We ran DFT-PBEsol on the (100) surface of Zn2InAl2 [I4/mmm] (5.9 Å film) and found that its surface energy is 0.96 J/m2.

When the (010) orthorhombic La3Pt2NiZnSn2 surface [Amm2] (film thickness 12.9 Å) is calculated with DFT-PBEsol, the surface energy is 1.12 J/m2.

We ran DFT-HSE06 on the (10-10) hexagonal Y3PdZn3Si2 surface [P-62m] (film thickness 11.7 Å) (remark: doubtful: it includes the strain energy of another functional's geometry) and found that its surface energy is 1.50 J/m2.

When the (110) tetragonal Ta2MoGa surface [P4/mmm] (film thickness 9.4 Å) is calculated with LDA (VWN) (remark: doubtful: it includes the strain energy of another functional's geometry), the surface energy is 2.28 J/m2.

We ran PET-OMAD-S (machine-learned potential) on the (11-20) trigonal Hf6CN2 surface [P-31m] (film thickness 5.6 Å) and found that its surface energy is 2.27 J/m2.

When the (100) monoclinic Ti2Nb3Ru5 surface [C2/m] (film thickness 19.4 Å) is calculated with DFT-HSE06 (remark: doubtful: it includes the strain energy of another functional's geometry), the surface energy is 2.49 J/m2.

We ran PET-OMat-S (machine-learned potential) on the (110) tetragonal LaScAl2 surface [P4/mmm] (film thickness 10.0 Å) and found that its surface energy is 0.92 J/m2.

When the (0001) surface of Nb3C2 [R-3c] (10.0 Å film) is calculated with DFT-r2SCAN, the surface energy is 3.34 J/m2.

We ran MACE-MPA-0 (machine-learned potential) on the (100) tetragonal Mn3Co surface [I4/mmm] (film thickness 6.9 Å) and found that its surface energy is 2.50 J/m2.

We ran DFT-PBEsol on the (110) surface of Nb4VIr5 [P4/mmm] (8.0 Å film) and found that its surface energy is 3.15 J/m2.

We ran DFT-r2SCAN on the (001) monoclinic CoCu2Al8 surface [C2/m] (film thickness 9.9 Å) and found that its surface energy is 1.11 J/m2.

We ran r2SCAN+SOC on the (11-20) surface of ScPdGa [P-6m2] (10.9 Å film) (remark: doubtful: it includes the strain energy of another functional's geometry) and found that its surface energy is 1.65 J/m2.